First-principles data

With r2SCAN, we obtain for a Si dangling bond (backed by two Ge and one O) with added F near the interface of HfO2/SiO2 on Si0.75Ge0.25(001) strained to Si (0.4 Å into the Si0.75Ge0.25 from interface 4, the lower (001) face of Si0.75Ge0.25 against SiO2) (remark: one site in one model; the site was built around H, so may be tight; a lower structure may be missing; not checked against measurements) a passivation energy referenced to molecular F$_2$ (negative = exothermic, E$_F$ at mid-gap of Si$_{0.75}$Ge$_{0.25}$) of -5.51 eV and a passivation reaction energy (negative if exothermic) from HF, releasing 1/2 H2 (Fermi level at mid-gap of Si0.75Ge0.25) of -2.69 eV. With r2SCAN, we obtain for V_O + 2 F near the amorphous SiO$_2$/amorphous InGaZnO$_4$ interface, model 2 (5.7 angstroms inside the SiO$_2$ (amorphous) from interface 1) (remark: one site in one model; not checked against measurements) an E$_{reaction}$ (passivation, F$_2$ reservoir) at E$_F$ = E$_{midgap}$ of amorphous InGaZnO$_4$, negative for exothermic of -9.24 eV and a passivation reaction energy (negative if exothermic) from 2 HF, releasing H$_2$, Fermi level at mid-gap of amorphous InGaZnO$_4$ of -3.60 eV. With HISS, we obtain for W on Ga's site with added F near the interface of amorphous Al2O3 on amorphous InGaZnO4 (2.4 Å into the amorphous InGaZnO4 from interface 1) (remark: one site in one model; includes a wider rearrangement of the stack; not checked against measurements) an E$_{reaction}$ (passivation, F$_2$ reservoir) at E$_F$ = E$_{midgap}$ of amorphous InGaZnO$_4$, negative for exothermic of -3.50 eV and a reaction energy of passivation by HF with release of 1/2 H$_2$, Fermi level at midgap of amorphous InGaZnO$_4$ (negative = exothermic) of -0.46 eV. Calculations on a Si dangling bond with three C neighbors and an added F atom near the 4H-SiC(0001)/Al$_2$O$_3$ interface (0.9 Å from the Al$_2$O$_3$/4H-SiC(0001) Si-face interface (interface 1), on the 4H-SiC side) with HISS (remark: one site in one model; the site was built around H, so may be tight; a lower structure may be missing; not checked against measurements) yield an energy of the passivation reaction with atoms taken from or returned to F$_2$ molecules, for a Fermi level in the middle of the 4H-SiC band gap (negative when exothermic) of -5.91 eV and a passivation reaction energy (negative if exothermic) from HF, releasing 1/2 H2 (Fermi level at mid-gap of 4H-SiC) of -2.87 eV. With HSE06, we obtain for complex of one oxygen vacancy and 2 fluorine atoms near the a-HfO$_2$/a-In$_3$GaZn$_2$O$_8$ interface (2.9 angstroms inside the In$_3$GaZn$_2$O$_8$ (amorphous) from interface 1) (remark: one site in one model; includes a wider rearrangement of the stack; a lower structure may be missing; not checked against measurements) an E$_{reaction}$ (passivation, F$_2$ reservoir) at E$_F$ = E$_{midgap}$ of amorphous In$_3$GaZn$_2$O$_8$, negative for exothermic of -4.94 eV and a passivation reaction energy (negative if exothermic) from 2 HF, releasing H$_2$, Fermi level at mid-gap of amorphous In$_3$GaZn$_2$O$_8$ of 0.87 eV. Calculations on a regular Si-Si bond with added F near the interface of Si4O5N2 on Si(001) (1.0 Å into the Si from interface 1) with r2SCAN (remark: one site in one model; not checked against measurements) yield an energy change on passivation, with atoms exchanged with F$_2$ molecules and the Fermi level at the centre of the silicon band gap (negative if energy is released) of -3.68 eV and an energy of the passivation reaction consuming HF and liberating 1/2 H$_2$, for a Fermi level in the middle of the Si gap (negative values exothermic) of -0.87 eV. With HISS, we obtain for a Si dangling bond (backed by two Si and one Ge) with added F near the interface of HfO2/SiO2 on Si0.5Ge0.5(001) strained to Si (depth 0.6 Å in Si$_{0.5}$Ge$_{0.5}$ from interface 1, upper Si$_{0.5}$Ge$_{0.5}$(001)/SiO$_2$ interface) (remark: one site in one model; the site was built around H, so may be tight; a lower structure may be missing; not checked against measurements) a passivation energy referenced to molecular F$_2$ (negative = exothermic, E$_F$ at mid-gap of Si$_{0.5}$Ge$_{0.5}$) of -5.14 eV and a passivation reaction energy (negative if exothermic) from HF, releasing 1/2 H2 (Fermi level at mid-gap of Si0.5Ge0.5) of -2.10 eV. With r2SCAN, we obtain for oxygen-vacancy–fluorine complex near the interface of an amorphous HfO$_2$ film on amorphous InGa$_3$Zn$_2$O$_8$ (0.2 angstroms inside the HfO$_2$ (amorphous) from interface 1) (remark: one site in one model; includes a wider rearrangement of the stack; a lower structure may be missing; not checked against measurements) an E$_{reaction}$ (passivation, F$_2$ reservoir) at E$_F$ = E$_{midgap}$ of amorphous InGa$_3$Zn$_2$O$_8$, negative for exothermic of -2.77 eV and a reaction energy of passivation by HF with release of 1/2 H$_2$, Fermi level at midgap of amorphous InGa$_3$Zn$_2$O$_8$ (negative = exothermic) of 0.05 eV. Calculations on complex of one oxygen vacancy and 2 fluorine atoms near the a-HfO$_2$/a-InGaZnO$_4$ interface (6.3 angstroms inside the InGaZnO$_4$ (amorphous) from interface 1) with r2SCAN (remark: one site in one model; a nearby site is lower; a lower state of another sort isn't counted; a lower structure may be missing; not checked against measurements) yield an E$_{reaction}$ (passivation, F$_2$ reservoir) at E$_F$ = E$_{midgap}$ of amorphous InGaZnO$_4$, negative for exothermic of -6.01 eV and a passivation reaction energy (negative if exothermic) from 2 HF, releasing H$_2$, Fermi level at mid-gap of amorphous InGaZnO$_4$ of -0.38 eV. With HISS, we obtain for complex of one oxygen vacancy and 2 fluorine atoms near the a-HfO$_2$/a-In$_2$O$_3$ interface (2.0 angstroms inside the HfO$_2$ (amorphous) from interface 1) (remark: one site in one model; a lower structure may be missing; not checked against measurements) an E$_{reaction}$ (passivation, F$_2$ reservoir) at E$_F$ = E$_{midgap}$ of amorphous In$_2$O$_3$, negative for exothermic of -5.25 eV and a passivation reaction energy (negative if exothermic) from 2 HF, releasing H$_2$, Fermi level at mid-gap of amorphous In$_2$O$_3$ of 0.83 eV. With r2SCAN+rVV10, we obtain for an O vacancy with added 2 F near the interface of amorphous HfO2 on monolayer WSe2 (2.0 angstroms inside the HfO$_2$ (amorphous) from interface 1) (remark: one site in one model; the defect moves or rebonds away from this site; includes a wider rearrangement of the stack; a lower structure may be missing; not checked against measurements) a passivation reaction energy (negative if exothermic) exchanging atoms with F2 molecules (Fermi level at mid-gap of monolayer WSe2) of -10.08 eV and a passivation reaction energy (negative if exothermic) from 2 HF, releasing H2 (Fermi level at mid-gap of monolayer WSe2) of -4.46 eV. With HISS, we obtain for an O vacancy with added 2 F near the interface of Al2O3 on GaN(0001) (depth 0.8 Å in a-Al$_2$O$_3$ from interface 1 with the Ga face (0001) of GaN) (remark: one site in one model; a lower structure may be missing; not checked against measurements) a passivation energy referenced to molecular F$_2$ (negative = exothermic, E$_F$ at mid-gap of GaN) of -8.60 eV and a passivation reaction energy (negative if exothermic) from 2 HF, releasing H2 (Fermi level at mid-gap of GaN) of -2.52 eV. Calculations on oxygen-vacancy–fluorine complex near the interface of an amorphous Al$_2$O$_3$ film on amorphous InGaZn$_4$O$_7$ (0.4 angstroms inside the Al$_2$O$_3$ (amorphous) from interface 2) with HISS (remark: one site in one model; a nearby site is lower; a lower state of another sort isn't counted; includes a wider rearrangement of the stack; an unsure charge correction; a lower structure may be missing; not checked against measurements) yield an E$_{reaction}$ (passivation, F$_2$ reservoir) at E$_F$ = E$_{midgap}$ of amorphous InGaZn$_4$O$_7$, negative for exothermic of -3.20 eV and a reaction energy of passivation by HF with release of 1/2 H$_2$, Fermi level at midgap of amorphous InGaZn$_4$O$_7$ (negative = exothermic) of -0.16 eV. With HISS, we obtain for a regular As-As bond with added F near the interface of Al2O3 on As-terminated In0.5Ga0.5As(001) (1.2 Å into the In0.5Ga0.5As from interface 1, the upper As-terminated (001) face of In0.5Ga0.5As against Al2O3) (remark: one site in one model; the passivant doesn't stay bonded at the defect; includes a wider rearrangement of the stack; not checked against measurements) a passivation energy referenced to molecular F$_2$ (negative = exothermic, E$_F$ at mid-gap of In$_{0.5}$Ga$_{0.5}$As) of -4.61 eV and a passivation reaction energy (negative if exothermic) from HF, releasing 1/2 H2 (Fermi level at mid-gap of In0.5Ga0.5As) of -1.57 eV. Calculations on a trivalent germanium defect (bonded to two Ge and one O) capped with F near the (001) Ge/Al$_2$O$_3$ interface (0.8 Å below the upper Al$_2$O$_3$/Ge(001) interface (interface 1), in the Ge) with r2SCAN (remark: one site in one model; the site was built around H, so may be tight; a lower structure may be missing; the passivant also bonds to other atoms; not checked against measurements) yield an energy change on passivation, with atoms exchanged with F$_2$ molecules and the Fermi level at the centre of the germanium band gap (negative if energy is released) of -4.02 eV and an energy of the passivation reaction consuming HF and liberating 1/2 H$_2$, for a Fermi level in the middle of the Ge gap (negative values exothermic) of -1.21 eV. With HSE06, we obtain for a Si dangling bond (backed by two Si and one O) with added F near the interface of HfO2/SiO2 on Si(001) (0.6 Å below the upper SiO$_2$/Si(001) interface (interface 1), in the Si) (remark: one site in one model; the site was built around H, so may be tight; a lower structure may be missing; not checked against measurements) an energy change on passivation, with atoms exchanged with F$_2$ molecules and the Fermi level at the centre of the silicon band gap (negative if energy is released) of -5.19 eV and an energy of the passivation reaction consuming HF and liberating 1/2 H$_2$, for a Fermi level in the middle of the Si gap (negative values exothermic) of -2.28 eV. Calculations on complex of one oxygen vacancy and 2 fluorine atoms near the a-HfO$_2$/a-InGaZn$_4$O$_7$ interface (0.6 angstroms inside the InGaZn$_4$O$_7$ (amorphous) from interface 1) with HISS (remark: one site in one model; a nearby site is lower; a lower state of another sort isn't counted; includes a wider rearrangement of the stack; a lower structure may be missing; not checked against measurements) yield an E$_{reaction}$ (passivation, F$_2$ reservoir) at E$_F$ = E$_{midgap}$ of amorphous InGaZn$_4$O$_7$, negative for exothermic of -5.38 eV and a passivation reaction energy (negative if exothermic) from 2 HF, releasing H$_2$, Fermi level at mid-gap of amorphous InGaZn$_4$O$_7$ of 0.70 eV. With HSE06, we obtain for a Si dangling bond (Si_3≡Si•) with added F near the HfO$_2$/Si(001) interface (0.7 Å into the silicon from its lower (001) interface with HfO$_2$ (interface 2)) (remark: one site in one model; the site was built around H, so may be tight; a lower structure may be missing; the passivant also bonds to other atoms; not checked against measurements) an energy change on passivation, with atoms exchanged with F$_2$ molecules and the Fermi level at the centre of the silicon band gap (negative if energy is released) of -4.74 eV and an energy of the passivation reaction consuming HF and liberating 1/2 H$_2$, for a Fermi level in the middle of the Si gap (negative values exothermic) of -1.83 eV. Calculations on a Ga dangling bond (backed by three N) with added F near the interface of Al2SiO5 on GaN(0001) (interface 1 (Al$_2$SiO$_5$ on Ga-polar GaN(0001)), 0.8 Å into the GaN) with HSE06 (remark: one site in one model; the site was built around H, so may be tight; a lower structure may be missing; the passivant also bonds to other atoms; not checked against measurements) yield a passivation energy referenced to molecular F$_2$ (negative = exothermic, E$_F$ at mid-gap of GaN) of -3.25 eV and a passivation reaction energy (negative if exothermic) from HF, releasing 1/2 H2 (Fermi level at mid-gap of GaN) of -0.35 eV.